| formula | symmetry | theory | result |
|---|---|---|---|
| Rb3CmV2O8 | P-3m1 | DFT (r2SCAN) | hole eff. mass (ab plane) 6.7 m₀ |
| tetragonal KIn(C2O4)2·4H2O | I41/a | r2SCAN+rVV10 | hole eff. mass (ab plane) 5.8 m₀; hole mass parallel to the c-axis 28 m₀ |
| orthorhombic YO(NO3) | Pcca | r2SCAN+rVV10 | hole mass parallel to the c-axis 1.6 m₀; mh* (∥ a) 1.8 m₀ |
| orthorhombic Mg3MnTe4 | Pmn21 | r2SCAN+rVV10 | hole mass parallel to the c-axis 1.2 m₀; mh* (∥ a) 2.3 m₀; hole mass along the b-axis 3.1 m₀ |
| orthorhombic Sr2CaP2 | Ibam | r2SCAN+rVV10 | hole mass along the b-axis 0.41 m₀; hole mass parallel to the c-axis 0.58 m₀; mh* (∥ a) 4.6 m₀ |
| tetragonal Rb5LiO2Te | P4/mmm | r2SCAN+rVV10 | hole eff. mass (ab plane) 1.7 m₀ |
| tetragonal K2ReI2Cl4 | I4/mmm | r2SCAN+rVV10 | hole eff. mass (ab plane) 1.6 m₀ |
| tetragonal ZnInAlSe4 | I-4 | r2SCAN+rVV10 | hole eff. mass (ab plane) 0.87 m₀; hole mass parallel to the c-axis 0.88 m₀ |
| SrGa12O19 | P63/mmc | DFT (r2SCAN) | hole eff. mass (ab plane) 2.0 m₀ |
| triclinic MnH2I5 | P1 | r2SCAN+U+rVV10 | effective hole mass along a direction 5 degrees from the crystallographic b axis 0.93 m₀; m*h (19° off [1−11]) 13 m₀ |
| Na3Ta2NbN6 | C2/m | DFT (r2SCAN) | mh* (∥ a) 0.29 m₀; hole mass along the b-axis 0.29 m₀; effective mass of holes along c* 16 m₀ |
| trigonal NaTlWF6 | P-31c | r2SCAN+U | hole eff. mass (ab plane) 6.5 m₀; hole mass parallel to the c-axis 3.5 m₀ |
| orthorhombic YZn3As3 | Pnma | DFT (r2SCAN) | hole mass along the b-axis 0.27 m₀; hole mass parallel to the c-axis 0.44 m₀; mh* (∥ a) 1.2 m₀ |
| monoclinic Al4Pu4O11 | Pm | DFT (r2SCAN) | mh* (∥ a) 0.98 m₀; hole mass parallel to the c-axis 2.8 m₀; hole mass along the b-axis 5.5 m₀ |
| tetragonal Sr2ZnIrO6 | I4/m | DFT (r2SCAN) | hole eff. mass (ab plane) 1.9 m₀; hole mass parallel to the c-axis 2.6 m₀ |
| monoclinic Mn2O3 | C2/c | r2SCAN+U | m*h (13° off [10−1]) 3.9 m₀; hole mass along the b-axis 4.1 m₀; m*h (14° off [101]) 12 m₀ |
| tetragonal CdZn4Se5 | I-4m2 | DFT (r2SCAN) | hole eff. mass (ab plane) 0.69 m₀; hole mass parallel to the c-axis 0.84 m₀ |
| FrMoF4 | P4/mbm | r2SCAN+U | hole eff. mass (ab plane) 47 m₀; hole mass parallel to the c-axis 23 m₀ |
| monoclinic NaSn2VBr8 | P2/m | r2SCAN+U+rVV10 | hole effective mass at 13 degrees from the direction perpendicular to the ab plane 0.47 m₀; mh* (13° from a) 1.4 m₀; hole mass along the b-axis 3.3 m₀ |
| monoclinic CH3Cl3Te | P21/c | r2SCAN+rVV10 | hole effective mass at 8 degrees from the direction perpendicular to the ab plane 2.0 m₀; hole mass along the b-axis 3.9 m₀; mh* (8° from a) 5.7 m₀ |
| Cs2PtCl3F | Amm2 | r2SCAN+rVV10 | mh* (∥ a) 6.7 m₀ |
| monoclinic BaV2TeO8 | C2/m | DFT (r2SCAN) | hole mass along the b-axis 2.3 m₀; [101] hole mass 2.6 m₀; m*h (6° off [10−1]) 7.1 m₀ |
| orthorhombic SnO2 | Pbcn | DFT (r2SCAN) | hole mass along the b-axis 1.2 m₀; mh* (∥ a) 8.5 m₀; hole mass parallel to the c-axis 9.8 m₀ |
| monoclinic CaGa2Br4 | C2/m | r2SCAN+rVV10 | hole eff. mass (15° from bc-plane normal) 0.64 m₀; hole mass along the b-axis 1.3 m₀; effective hole mass along a direction tilted 15° from the c axis 1.6 m₀ |
| monoclinic Rb2NaPaTe4 | P2/m | r2SCAN+rVV10 | effective mass of holes along c* 1.4 m₀; hole mass along the b-axis 2.1 m₀; mh* (∥ a) 3.8 m₀ |
| orthorhombic InI | Cmcm | r2SCAN+rVV10 | hole mass parallel to the c-axis 0.12 m₀; mh* (∥ a) 0.42 m₀; hole mass along the b-axis 0.68 m₀ |
| monoclinic RbCO2N5 | Cc | DFT (r2SCAN) | hole mass parallel to the c-axis 22 m₀ |
| rhombohedral CsNaSn2Br6 | R3 | r2SCAN+rVV10 | hole eff. mass (ab plane) 0.37 m₀; hole mass parallel to the c-axis 0.33 m₀ |
| monoclinic Ra3IrO6 | C2/m | DFT (r2SCAN) | hole mass along the b-axis 1.6 m₀; hole effective mass at 10 degrees from the direction perpendicular to the ab plane 9.2 m₀; mh* (10° from a) 11 m₀ |
| tetragonal BaCe2CuS5 | I4/mcm | DFT (r2SCAN) | hole eff. mass (ab plane) 26 m₀ |
| rhombohedral Mg3PoO6 | R-3 | DFT (r2SCAN) | hole eff. mass (ab plane) 4.8 m₀; hole mass parallel to the c-axis 4.8 m₀ |
| tetragonal Li2NdGdF8 | I-4 | DFT (r2SCAN) | hole eff. mass (ab plane) 27 m₀; hole mass parallel to the c-axis 22 m₀ |